Computed values

Formula & Theory & Remark & Allen-Feldman thermal conductivity at 300 K [W/(m K)] & D$_{th}$ at 300 K [mm²/s] \\
\hline
glassy SiZnO$_x$ (Si:Zn = 60:40) & r²SCAN+rVV10 & a learned potential made the glass; this method failed its lab check; its conductivities tend to be low & 0.692 & 0.346 \\